DFT results

Q: What does r²SCAN+rVV10 give for the Fddd TiSi2 (111)/P42/mnm ZnSb2O6 (100) interface, lattice match 2?
A: The shortest distance across is 1.63 Å and the interface dipole is -1.69 eV.

Q: What does r2SCAN give for HfTa4N3 (space group R-3m, #166)?
A: The net moment is 0.00 μB/atom.

Q: What does r²SCAN+rVV10 give for the TaSe2–1L-PdSe2 interface?
A: The unrelaxed work of separation is 0.303 J/m², the spacing is 3.10 Å, the work function of the contact is 5.60 eV and the change of vacuum level on adding the sheet is -0.176 eV.

Q: What does r²SCAN+rVV10 with HSE06 band edges give for a Pnnm CaCl2 (110)/Pnma SnSe (100) junction?
A: The valence offset (film less substrate) is -4.34 eV and the conduction offset (film less substrate) is 1.72 eV.

Q: What does r²SCAN+rVV10 give for Fm-3m YSb(100) on Fm-3m CaO(100) (remark: this method failed a lab check: work of separation)?
A: The work of separation is 0.614 J/m².

Task: estimate the r2SCAN result for NaSi2N3 (space group P31, #144).
Answer: energy of formation -1.01 eV/atom

Q: What does HSE06 + spin-orbit coupling give for the junction between InAs and In0.4375Al0.5625As0.75Sb0.25 on a (001) AlSb substrate?
A: The electron barrier from the first layer into the second is 0.729 eV, the hole barrier from the first layer into the second is -0.0396 eV, the calculated first layer's gap is 0.175 eV and the calculated second layer's gap is 0.865 eV.

Q: What does r²SCAN+rVV10 give for P63/mmc Ru(0001) on Cmme Pb2OClF(001)?
A: The shortest distance across is 2.09 Å and the interface dipole is 0.493 eV.

Task: estimate the r²SCAN+rVV10 result for Ti (0001) bonded to ThO2 (111).
Answer: spacing 1.24 Å

Q: What does r²SCAN+rVV10 with HSE06 band edges give for an I-42d ZnGeP2 (100)/I-42d CuBSe2 (101) junction?
A: The valence offset (film less substrate) is 0.191 eV and the conduction offset (film less substrate) is -0.286 eV.

Q: What does HSE06 + spin-orbit coupling give for In0.1875Ga0.8125As/GaAs on GaAs(001)?
A: The electron barrier from the first layer into the second is 0.193 eV, the hole barrier from the first layer into the second is 0.0769 eV, the calculated first layer's gap is 1.03 eV and the calculated second layer's gap is 1.30 eV.

Task: estimate the G0W0 with spin-orbit coupling result for Ca2BiScO6 (space group P21/c, #14).
Answer: calculated band gap 4.31 eV